When NbFe2Al (P4/mmm) is calculated with r²SCAN, the formation energy from the elements is -0.08 eV per atom.